Al_Si near the SiO₂/Al₀.₂₅Ga₀.₇₅N polar-face interfaces, a-SiO₂, 5.9 Å from interface 1 on metal-polar Al₀.₂₅Ga₀.₇₅N(0001), site with 4 O neighbours | hybrid DFT (HSE06) (remark: one site in one model; this method missed its lab check) | ε_vert(0→-1) − E_VBM(Al₀.₂₅Ga₀.₇₅N): 2.32 eV | lattice relaxation energy following the vertical 0 → -1 transition: 1.68 eV | ε_vert(-1→0) − E_VBM(Al₀.₂₅Ga₀.₇₅N): 0.00 eV | lattice relaxation energy following the vertical -1 → 0 transition: 0.63 eV | ΔQ between the relaxed geometries of charge states 0 and -1: 4.2 amu^½ Å